DFT results

1. Mo (space group Im-3m), step along [001] on the (110) surface, unreconstructed, one layer high, from the vicinal (320) surface with terraces 11.1 Å wide, for the Mo atom with 11 neighbours within 3.25 Å: GGA-PBEsol outward displacement from the bulk site (normal to the vicinal surface) -0.01 Å, mean change in its bond lengths from the bulk -0.3 %, centre of its occupied d states (relative to the Fermi level) -2.26 eV